| Formula | Case | Theory | Remark | Result |
|---|---|---|---|---|
| Ta(NH3)I3(ads) on nitrogen-terminated ε-TaN(10-11) | - | rev-vdW-DF2 | some starts fell apart, so it may be short-lived | sum of net atomic Bader charges over the adsorbate -0.18 e; change in work function due to adsorption of one adsorbate per 1.12 nm² -0.66 eV; harmonic ν_max of the adsorbate 3404 cm-1 |
| monoclinic (P21/c) Hf0.5Zr0.5O2 with S on 6.25% of the anion sites | stress-free, one quasi-random Hf16Zr16O60S4 cell | r²SCAN+rVV10 | - | ECN(S) 3.8; d_mean(S), bond length 2.576 Å |